{"compound": "bare Ta(110)", "system": "reaction C5H5* + H* → CpH (ligand's removal by adsorbed hydrogen; following CpH → C5H5* + H*), 1.23 nm² cell", "method": "rev-vdW-DF2//r2SCAN+rVV10", "remark": "not checked against measurements", "energy of reaction to the separated products [eV]": 3.85}
{"compound": "reaction Cu(acac)2* → Cu(CH3C(O)CHC(CH2)O)(acac)* + H* on Al/Cu-terminated η2-CuAl(001) (axes b < c < a)", "system": "acac: acetylacetonate", "method": "RPBE//rev-vdW-DF2", "remark": "this method puts whole depositions too far uphill", "reaction energy E_rxn, non-interacting separate adsorbates [eV]": -0.37}
{"compound": "a-Zr2Al2O7", "system": "reaction Zr-O + NH3 → Zr-NH2 + H-O of one molecule with one Zr-O bond, one site picked for a low TS, d(Zr–O) = 2.17 Å, CN(attacked Zr) = 7 O, CN(leaving O) = 1 Al + 2 Zr, angles to the bond at O = 99°, 138°", "method": "r2SCAN on r2SCAN+rVV10 geometries", "remark": "the same calculation in r2SCAN+rVV10 missed its lab check on reaction energies; a learned potential made the glass; other bonds change too; the search is unsure in glasses with a metal; the attacked bond doesn't fully break", "net reaction energy E_rxn (reference: molecule in vacuum and empty glass matrix, negative values favorable) [eV]": 0.99}
{"compound": "CH3CH2OH* → CH3CH2O* + H* on Pt(111)", "method": "optB88-vdW//rev-vdW-DF2", "remark": "not checked against measurements", "reaction energy E_rxn, non-interacting separate adsorbates [eV]": 0.54}
{"compound": "the reaction CH3CH2OH* → CH3CH2O* + H* on Ir(111) precovered with 2.5 Me-amd per nm²", "system": "1.61 nm² cell, Me-amd: N,N'-dimethylacetamidinate", "method": "rev-vdW-DF2", "remark": "not checked against measurements", "reaction energy E_rxn, non-interacting separate adsorbates [eV]": 0.15}
{"compound": "surface reaction Al(CH3)Cl_ads → Al(CH3)_ads + Cl_ads on RuAl(110), Al/Ru termination", "method": "r2SCAN+rVV10//rev-vdW-DF2", "remark": "this method puts whole depositions too far uphill; the slab's lower magnetic state isn't used", "reaction energy E_rxn, non-interacting separate adsorbates [eV]": -0.11}
{"compound": "reaction AlH(Me-amd)* → Al(Me-amd)* + H* on Al/Cu-terminated θ-CuAl2(101)", "system": "Me-amd: N,N'-dimethylacetamidinate", "method": "optB88-vdW//rev-vdW-DF2", "remark": "this method puts whole depositions too far uphill", "reaction energy E_rxn, non-interacting separate adsorbates [eV]": -0.06}
{"compound": "H2O* dissociation to OH* + H* on C6H6/Mo(321) with 1.2 C6H6 species/nm²", "system": "slab cell with a surface area of 1.67 nm²", "method": "rev-vdW-DF2", "remark": "not checked against measurements", "reaction energy E_rxn, non-interacting separate adsorbates [eV]": -1.64}
{"compound": "the reaction AlHBr* → AlH* + Br* on Al-terminated D023-ZrAl3(110)", "method": "r2SCAN+rVV10//rev-vdW-DF2", "remark": "this method puts whole depositions too far uphill", "reaction energy E_rxn, non-interacting separate adsorbates [eV]": -0.11}
{"compound": "a-Zn2SiO4", "system": "reaction Zn-O + HF → Zn-F + H-O of one molecule with one Zn-O bond, one typical reaction site, bond length 1.95 Å, first shell of the attacked Zn: 4 O, of the leaving O: 1 Si and 2 Zn at 109° and 135° to the bond", "method": "PBE0-D3(BJ) on r2SCAN+rVV10 geometries", "remark": "the same calculation in r2SCAN+rVV10 missed its lab check on reaction energies; a learned potential made the glass; other bonds change too; the search is unsure in glasses with a metal; the attacked bond doesn't fully break", "net reaction energy E_rxn (reference: molecule in vacuum and empty glass matrix, negative values favorable) [eV]": 0.52}
{"compound": "dissociation of adsorbed SiHCl3 into SiHCl2* and Cl* on Si-terminated MoSi2(112) (tetragonal phase) bearing 4.0 N(CH3)2 per nm²", "system": "slab cell with a surface area of 1.24 nm²", "method": "rev-vdW-DF2", "remark": "not checked against measurements", "reaction energy E_rxn, non-interacting separate adsorbates [eV]": -0.42}
{"compound": "elementary step Hf(CH3O)(CH3)* → Hf(CH3)* + CH3O* on HfN(100) with mixed Hf/N termination", "method": "rev-vdW-DF2", "remark": "this method puts whole depositions too far uphill", "reaction energy E_rxn, non-interacting separate adsorbates [eV]": 1.18}
{"compound": "SiOₓ (amorphous, x = 1.5, cell formula Si44O66)", "system": "reaction Si-O + HCl → Si-Cl + H-O of one molecule with one Si-O bond, for one 1.63 Å Si–O bond selected for low product energy, attacked Si coordinated by 4 O, leaving O by 2 Si, Si–O–Si angle 153°", "method": "rev-vdW-DF2 on r2SCAN+rVV10 geometries", "remark": "the same calculation in r2SCAN+rVV10 missed its lab check on reaction energies; the glass is a bond-switching model", "net reaction energy E_rxn (reference: molecule in vacuum and empty glass matrix, negative values favorable) [eV]": -0.16}
{"compound": "step OH* → H* + O* on the Si-terminated Mo3Si(110) surface with a Si precoverage of 17.7 nm⁻²", "system": "slab cell with a surface area of 1.35 nm²", "method": "r2SCAN+rVV10//rev-vdW-DF2", "remark": "not checked against measurements; the surface itself rearranges; the layer rearranges into a lower form than its reference; the search may have missed a lower arrangement of the layer", "reaction energy E_rxn, non-interacting separate adsorbates [eV]": -0.86}
{"compound": "Cl loss from adsorbed Al(CH3)2Cl to give Al(CH3)2* and Cl* on the Al/Ni termination of NiAl(110) in the presence of preadsorbed Ni (22.4 atoms nm⁻²)", "system": "slab cell with a surface area of 0.94 nm²", "method": "optB88-vdW//rev-vdW-DF2", "remark": "this method puts whole depositions too far uphill; the surface itself rearranges; the program warned about an electronic state; the layer rearranges into a higher form than its reference, and a lower one may exist; an adsorbed state may be short-lived; the layer rearranges into a lower form than its reference", "reaction energy E_rxn, non-interacting separate adsorbates [eV]": 0.12}
{"compound": "reaction HI* → H* + I* on Ru(0001) precovered with 1.3 dmbd per nm²", "system": "1.59 nm² cell, dmbd: 2,3-dimethylbutadiene", "method": "rev-vdW-DF2", "remark": "not checked against measurements", "reaction energy E_rxn, non-interacting separate adsorbates [eV]": -2.34}